DFT results

## CdZnSi2P4 (space group I-4)
PBEsol results
elastic constant C33: 125.2 GPa
elastic constant C44: 61.71 GPa
Poisson's ratio (Hill average): 0.272
longitudinal speed of sound in a polycrystal: 6.317 km/s
transverse speed of sound in a polycrystal: 3.537 km/s
elastic Debye temperature: 433.3 K

## Sc2InGaN4 (space group P4mm)
HSE06 results
volume: 11.3 Å³/atom

## Ga4Al2PSb5 (space group P3m1)
r2SCAN0 results
calculated smallest direct gap: 1.053 eV

## YHBrI (space group P6_3mc), +2% uniaxial strain along [0001], other dimensions held
HSE06+BSE results
binding energy of the lowest direct exciton: 0.456 eV
refractive index at 589 nm with excitons: 2.437